ordered Sc0.25In0.25Al0.5N (space group I-4) by r²SCAN => cell volume per atom 12.5 Å3/atom
LiNbO2S (space group Cc) by HSE06@PBE => calculated bandgap energy 1.86 eV